First-principles data

formula  system  functional  remark  shift in adsorption energy vs. the clean surface (positive if weaker) [eV]
Mo(C5H7O2)3 adsorbed on Zn-modified Mo(110) (14.3 Zn adatoms per nm²)  1.75 nm² cell, acac: acetylacetonate  rev-vdW-DF2  this method missed its lab check on clean surfaces; it binds differently on the clean surface  6.19
COOH on Ir(211) precovered with C5HF6O2 (hfac) at 1.6 per nm²  1.82 nm² cell, hfac: hexafluoroacetylacetonate  r²SCAN+rVV10//rev-vdW-DF2  the same calculation in rev-vdW-DF2 missed its lab check on clean surfaces; the clean surface's cell may differ in width  -0.15
CH3CH2OH adsorbed on Ru(0001) precovered with 3.1 Me-amd per nm²  1.59 nm² cell, Me-amd: N,N'-dimethylacetamidinate  optB88-vdW//rev-vdW-DF2  the same calculation in rev-vdW-DF2 missed its lab check on clean surfaces; the clean surface's cell may differ in width; it binds differently on the clean surface  0.34
Ti(CH3CH(CH3)O)4 adsorbed on Si-terminated C54-TiSi2(111) precovered with 8.8 Si per nm²  1.82 nm² surface supercell  optB88-vdW//rev-vdW-DF2  the same calculation in rev-vdW-DF2 missed its lab check on clean surfaces; the search may have missed a lower arrangement of the layer; the clean surface was searched harder than the layer; it binds differently on the clean surface  0.20
IrF$_{6}$ adsorbed on Si-terminated IrSi(011) (axes b < a < c) carrying 7.6 preadsorbed Cl per nm²  1.57 nm² surface supercell  RPBE//rev-vdW-DF2  the same calculation in rev-vdW-DF2 missed its lab check on clean surfaces; it may split as it lands  3.04
atomic Cl adsorbed on Co/Si-terminated CoSi(100) precovered with 0.6 iPr-dad per nm²  1.56 nm² cell, iPr-dad: 1,4-diisopropyl-1,4-diazabutadiene  rev-vdW-DF2  this method missed its lab check on clean surfaces; the clean surface's cell may differ in width  -0.16
CH$_{3}$CH(CH$_{3}$)OH(ad) on a Rh(111) slab preloaded with 1.9 acac ligands per nm²  1.57 nm² cell, acac: acetylacetonate  optB88-vdW//rev-vdW-DF2  the same calculation in rev-vdW-DF2 missed its lab check on clean surfaces; the clean surface's cell may differ in width  -0.33
TiCpCl3 adsorbed on Al-terminated γ-TiAl(110) precovered with 3.7 CH3CH(CH2)CH3 per nm²  1.37 nm² surface supercell  RPBE//rev-vdW-DF2  the same calculation in rev-vdW-DF2 missed its lab check on clean surfaces; the surface itself rearranges; may include the slab's own magnetism; may include a further rebuilding of the surface; it binds differently on the clean surface  0.64
SiH$_{3}$Cl adsorbed on a Ni/Si-terminated NiSi(111) slab already carrying 0.6 iPr-dad per nm²  1.54 nm² cell, iPr-dad: 1,4-diisopropyl-1,4-diazabutadiene  optB88-vdW//rev-vdW-DF2  the same calculation in rev-vdW-DF2 missed its lab check on clean surfaces; an adsorbed state may be short-lived; the clean surface's cell may differ in width  -0.05
Co(tmeda)Cl2 adsorbed on Si-terminated CoSi2(111) precovered with 5.4 CH3 per nm²  1.49 nm² cell, tmeda: tetramethylethylenediamine  RPBE//rev-vdW-DF2  the same calculation in rev-vdW-DF2 missed its lab check on clean surfaces; the surface itself rearranges; an adsorbed state may be short-lived; the clean surface was searched harder than the layer  0.39
TiCpCl3 adsorbed on Al-terminated Al3Ti(110) precovered with 5.0 C2H5 per nm²  1.4 nm² surface supercell  r²SCAN+rVV10//rev-vdW-DF2  the same calculation in rev-vdW-DF2 missed its lab check on clean surfaces; may include the slab's own magnetism; it binds differently on the clean surface  0.62
Al(CH$_{3}$)$_{3}$ adsorbed on Al-terminated RuAl(100) precovered with 3.1 cyclopentadienyl (Cp) per nm²  1.61 nm² surface supercell  RPBE//rev-vdW-DF2  the same calculation in rev-vdW-DF2 missed its lab check on clean surfaces; the clean surface's cell may differ in width; it binds differently on the clean surface  0.67
MoCl4 adsorbed on Si-terminated tetragonal MoSi2(112) precovered with 8.1 Cl per nm²  1.24 nm² cell  RPBE//rev-vdW-DF2  the same calculation in rev-vdW-DF2 missed its lab check on clean surfaces; the surface itself rearranges; it may split as it lands; the layer has a lower arrangement that the search missed; may include a further rebuilding of the surface; it binds differently on the clean surface  1.36
ScCp2Cl adsorbed on Al/Sc-terminated Al3Sc(111) precovered with 5.4 C2H5 per nm²  2.03 nm² surface supercell  optB88-vdW//rev-vdW-DF2  the same calculation in rev-vdW-DF2 missed its lab check on clean surfaces; it binds differently on the clean surface  0.59
SiH2Cl2 adsorbed on Si-terminated NbSi2(10-12) precovered with 7.8 CH3O per nm²  1.53 nm² cell  RPBE//rev-vdW-DF2  the same calculation in rev-vdW-DF2 missed its lab check on clean surfaces; the surface itself rearranges; an adsorbed state may be short-lived; it may split as it lands; it binds differently on the clean surface  0.16
SiH$_{3}$SiH$_{2}$ on the Ni-terminated (100) surface of δ-Ni$_{2}$Si (axes b < a < c) bearing 5.7 Cl atoms per nm²  1.05 nm² surface supercell  optB88-vdW//rev-vdW-DF2  the same calculation in rev-vdW-DF2 missed its lab check on clean surfaces; the layer rearranges into a higher form than its reference, and a lower one may exist; an adsorbate has partly split; a bond is so stretched that an adsorbate may be little more than its pieces  1.05